DFT results

[DFT-r2SCAN] Ba₂V₂Te₂O₁₁ in P2₁/m, #11, (001) facet, top layer O, then V, 2 O, O, BaO and 2 Te: occupied surface-state energy relative to the VBM = 0.20 eV, isotropic surface stress f (tensile positive) = 0.3 N/m